First-principles data

TiN (titanium nitride) (P6$_{3}$/mmc), neutral V$_\text{N}$ center, 36-atom simulation cell / GGA-PBEsol / DOS near E$_{F}$ (about ±0.4 eV): 0.383 states/eV per atom